Computed values

Calculations on GdNi₇O₁₂ (Im3̄, #204) with r2SCAN (remark: the magnetic order is undecided) yield a largest local moment of 6.92 μB, a spontaneous magnetization of 0.00 T, a modulus of the electron spin polarization P(EF) of 91 % and an energy gain of the FM state over the most stable alternative spin configuration of 0.0 meV per magnetic atom. Calculations on NiAs-type CrSb (P6₃/mmc, #194) with r2SCAN yield a mass density of 6.90 g/cm³, an energy relative to the most stable decomposition products of -85 meV per atom, a cohesion energy of 3.15 eV per atom and a DOS(EF) of 0.41 per eV per atom. When it is measured, the density is 7.11 g/cm³ (hexagonal, 298 K). Calculations on CrO₃Sm (Pnma, #62) with r2SCAN+U yield a phonon mean free path at 50% cumulative lattice thermal conductivity at 300 K (BTE, r2SCAN+U) of 99.6 nm and a r2SCAN+U BTE 4ph share of heat-carrying phonon scattering at T = 300 K of 4.9 %. With r2SCAN, we obtain for HfO₄Si (Cmmm, #65) a mass density of 7.39 g/cm³, an energy relative to the most stable decomposition products of 320 meV per atom and a cohesion energy of 6.86 eV per atom. Experiment gives HfO4Si (hafnon, zircon type, I41/amd) a density of 7 g/cm³. Calculations on N₂TlZr₃ (P6₃/mmc, #194) with the bands' velocities (r2SCAN, with PBEsol's spin-orbit correction) yield a ħω_p (r2SCAN, incl. any SOC correction) of 2.83 eV. Calculations on stannite Cu₂MgSe₄Sn with r2SCAN+rVV10 yield a magnetic moment of 0.00 Bohr magnetons per atom. With r2SCAN, we obtain for the (0001) surface of Sc4N3 (R-3m) a specific surface energy of 1.69 J/m2. Calculations on SbSeTe (C2/m, #12) with HSE06, intrinsic part, bands filled at 300 K yield a spin Hall conductivity (HSE06) of -4 ħ/e S/cm and a SHC for spin along the spin-current direction (HSE06) of 6 ħ/e S/cm. With HSE06, we obtain for GaSe₂ (P1̄, #2) a valence band complexity factor Nv*K* from HSE06 of 2.8, a hole mass mh along the lowest-mass direction with the HSE06 hybrid functional of 1.21 m_e, a HSE06 hole effective mass along the heaviest direction of 3.59 m_e, a minimum vertical separation between the two highest valence bands near the VBM (HSE06) of 1.10 eV, an assured hole complexity factor calculated with the HSE06 hybrid functional of 2.5 and an assured hole density-of-states effective mass (HSE06) of 3.50 m_e. Calculations on α-SeSn (Pnma, #62) with r2SCAN+rVV10 yield a mass density of 6.04 g/cm³, an energy relative to the most stable decomposition products of -91 meV per atom and a cohesion energy of 3.56 eV per atom. Experiment gives it a density of 6.179 g/cm³ (273 K) and a cohesive energy of 619 kJ/mol, or 3.21 eV per atom (heats of formation). With r2SCAN, we obtain for Cd₂S₃Zn (Imm2, #44) a ΔHf of -0.86 eV per atom. Calculations on CaNb2O6 (Pc) with r2SCAN+U yield a computed direct gap Eg^dir of 2.54 eV. Calculations on Th2Se5 (Pbcn) with r2SCAN+rVV10 yield a G of 44 GPa and a Young's modulus E of 114 GPa. With r2SCAN, we obtain for CdBe4Te5 (I-4m2) a Debye velocity vD of 2.75 km s⁻¹, a longitudinal sound velocity along the fastest direction of 4.52 km s⁻¹, a speed of the slowest acoustic mode in its slowest direction of 2.12 km s⁻¹, a longitudinal acoustic impedance of the polycrystalline aggregate of 22.7 MRayl and a Cahill minimum thermal conductivity κ_min at 300 K of 0.57 W/mK. With r2SCAN, we obtain for D023 Al₃Hf a cell volume per atom of 16.9 Å^3/atom. Calculations on chalcopyrite BeP₂Sn (temperature: 300, grain: 20, mass of: Be, mass: 118.7) with Boltzmann equation in r2SCAN+rVV10, with Be's mass set to 118.7 yield a directionally averaged κL at 300 K from the r2SCAN phonon BTE with one element's mass altered of 50.07 W/mK, a lattice thermal conductivity along the most conductive direction at 300 K (BTE, r2SCAN, atomic mass of one element changed) of 50.73 W/mK, a κ_lat along the lowest-conductivity axis (T = 300 K, BTE, r²SCAN, mass of one atomic species changed) of 48.75 W/mK, a lattice thermal conductivity anisotropy κ_max/κ_min at 300 K with one element's mass changed (BTE, r2SCAN) of 1.04, a direction-averaged κL at 300 K without isotope scattering (r2SCAN phonon BTE, modified atomic mass for one element) of 58.51 W/mK and a mean relative phonon linewidth at 300 K (BTE, r2SCAN, one element's mass changed) of 0.20 %.